Calculated properties

- HfVCo4 (F-43m): DFT-r2SCAN Im ε<sub>inter</sub> at ħω = 3 eV 15, Im ε<sub>inter</sub> at ħω = 5 eV 8.4
- Y<sub>6</sub>Mg<sub>23</sub>S (Fm-3m): DFT-r2SCAN Im ε<sub>inter</sub> at ħω = 3 eV 7.6, Im ε<sub>inter</sub> at ħω = 5 eV 2.8
- NbPt<sub>6</sub>Al (P4/mmm): DFT-r2SCAN Im ε<sub>inter</sub> at ħω = 0.5 eV 28, Im ε<sub>inter</sub> at ħω = 0.75 eV 40, Im ε<sub>inter</sub> at ħω = 1 eV 34, Im ε<sub>inter</sub> at ħω = 1.25 eV 33, Im ε<sub>inter</sub> at ħω = 1.5 eV 39, Im ε<sub>inter</sub> at ħω = 2 eV 33
- La<sub>2</sub>Ni (P-62m): DFT-r2SCAN Im ε<sub>inter</sub> at ħω = 0.5 eV 74, Im ε<sub>inter</sub> at ħω = 0.75 eV 45, Im ε<sub>inter</sub> at ħω = 1 eV 40, Im ε<sub>inter</sub> at ħω = 1.25 eV 35, Im ε<sub>inter</sub> at ħω = 1.5 eV 27, Im ε<sub>inter</sub> at ħω = 2 eV 23
- Sn<sub>3</sub>P<sub>2</sub>Se<sub>6</sub> (P-3): r2SCAN+rVV10 Im ε<sub>inter</sub> at ħω = 3 eV 15, Im ε<sub>inter</sub> at ħω = 5 eV 9.2
- Pt<sub>4</sub>InB (C2/c): DFT-r2SCAN Im ε<sub>inter</sub> at ħω = 3 eV 10, Im ε<sub>inter</sub> at ħω = 5 eV 9.0
- DyMn<sub>2</sub> (Fd-3m): DFT-r2SCAN Im ε<sub>inter</sub> at ħω = 0.5 eV 44, Im ε<sub>inter</sub> at ħω = 0.75 eV 40, Im ε<sub>inter</sub> at ħω = 1 eV 36, Im ε<sub>inter</sub> at ħω = 1.25 eV 33, Im ε<sub>inter</sub> at ħω = 1.5 eV 30, Im ε<sub>inter</sub> at ħω = 2 eV 15
- Sc<sub>2</sub>PtGa<sub>2</sub> (P4/mbm): DFT-r2SCAN Im ε<sub>inter</sub> at ħω = 3 eV 10, Im ε<sub>inter</sub> at ħω = 5 eV 11
- TiNiPt<sub>2</sub> (I4/mmm): DFT-r2SCAN Im ε<sub>inter</sub> at ħω = 0.5 eV 52, Im ε<sub>inter</sub> at ħω = 0.75 eV 36, Im ε<sub>inter</sub> at ħω = 1 eV 31, Im ε<sub>inter</sub> at ħω = 1.25 eV 27, Im ε<sub>inter</sub> at ħω = 1.5 eV 24, Im ε<sub>inter</sub> at ħω = 2 eV 33
- Sr2Ir2Cu (Immm): DFT-r2SCAN Im ε<sub>inter</sub> at ħω = 3 eV 11, Im ε<sub>inter</sub> at ħω = 5 eV 6.5
- Ca<sub>3</sub>Y<sub>3</sub>Pd<sub>4</sub> (Amm2): DFT-r2SCAN Im ε<sub>inter</sub> at ħω = 0.5 eV 85, Im ε<sub>inter</sub> at ħω = 0.75 eV 49, Im ε<sub>inter</sub> at ħω = 1 eV 39, Im ε<sub>inter</sub> at ħω = 1.25 eV 29, Im ε<sub>inter</sub> at ħω = 1.5 eV 19, Im ε<sub>inter</sub> at ħω = 2 eV 13
- LaIr12B6 (R-3m): DFT-r2SCAN Im ε<sub>inter</sub> at ħω = 0.5 eV 73, Im ε<sub>inter</sub> at ħω = 0.75 eV 42, Im ε<sub>inter</sub> at ħω = 1 eV 33, Im ε<sub>inter</sub> at ħω = 1.25 eV 26, Im ε<sub>inter</sub> at ħω = 1.5 eV 28, Im ε<sub>inter</sub> at ħω = 2 eV 28
- Y3Mg2Zn (P4/mmm): DFT-r2SCAN Im ε<sub>inter</sub> at ħω = 3 eV 11, Im ε<sub>inter</sub> at ħω = 5 eV 4.6
- CaAgBi (Pnma): r2SCAN+rVV10 Im ε<sub>inter</sub> at ħω = 3 eV 20, Im ε<sub>inter</sub> at ħω = 5 eV 6.1
- Mg6Ag2Zn (P-3m1): DFT-r2SCAN Im ε<sub>inter</sub> at ħω = 3 eV 5.7, Im ε<sub>inter</sub> at ħω = 5 eV 1.1
- NbVCo<sub>2</sub> (P4/mmm): DFT-r2SCAN Im ε<sub>inter</sub> at ħω = 0.5 eV 61, Im ε<sub>inter</sub> at ħω = 0.75 eV 35, Im ε<sub>inter</sub> at ħω = 1 eV 25, Im ε<sub>inter</sub> at ħω = 1.25 eV 21, Im ε<sub>inter</sub> at ħω = 1.5 eV 22, Im ε<sub>inter</sub> at ħω = 2 eV 24
- CaRh2B2 (Fddd): DFT-r2SCAN Im ε<sub>inter</sub> at ħω = 3 eV 13, Im ε<sub>inter</sub> at ħω = 5 eV 5.7
- LaRhPtGa<sub>2</sub> (P4/nmm): DFT-r2SCAN Im ε<sub>inter</sub> at ħω = 0.5 eV 67, Im ε<sub>inter</sub> at ħω = 0.75 eV 46, Im ε<sub>inter</sub> at ħω = 1 eV 32, Im ε<sub>inter</sub> at ħω = 1.25 eV 21, Im ε<sub>inter</sub> at ħω = 1.5 eV 16, Im ε<sub>inter</sub> at ħω = 2 eV 14
- Sc<sub>3</sub>BiSb<sub>2</sub> (Immm): r2SCAN+rVV10 Im ε<sub>inter</sub> at ħω = 3 eV 15, Im ε<sub>inter</sub> at ħω = 5 eV 7.6
- La<sub>3</sub>Ni<sub>4</sub> (Cmcm): DFT-r2SCAN Im ε<sub>inter</sub> at ħω = 3 eV 16, Im ε<sub>inter</sub> at ħω = 5 eV 6.9
- LaMgRu (C2/m): DFT-r2SCAN Im ε<sub>inter</sub> at ħω = 3 eV 15, Im ε<sub>inter</sub> at ħω = 5 eV 5.9
- BaAlSi (Pnma): DFT-r2SCAN Im ε<sub>inter</sub> at ħω = 0.5 eV 34, Im ε<sub>inter</sub> at ħω = 0.75 eV 20, Im ε<sub>inter</sub> at ħω = 1 eV 19, Im ε<sub>inter</sub> at ħω = 1.25 eV 18, Im ε<sub>inter</sub> at ħω = 1.5 eV 13, Im ε<sub>inter</sub> at ħω = 2 eV 9.9
- PdBi<sub>2</sub> (I4/mmm): r2SCAN+rVV10 Im ε<sub>inter</sub> at ħω = 0.5 eV 39, Im ε<sub>inter</sub> at ħω = 0.75 eV 15, Im ε<sub>inter</sub> at ħω = 1 eV 16, Im ε<sub>inter</sub> at ħω = 1.25 eV 20, Im ε<sub>inter</sub> at ħω = 1.5 eV 27, Im ε<sub>inter</sub> at ħω = 2 eV 25
- Zr<sub>6</sub>SnSb (Amm2): DFT-r2SCAN Im ε<sub>inter</sub> at ħω = 3 eV 14, Im ε<sub>inter</sub> at ħω = 5 eV 10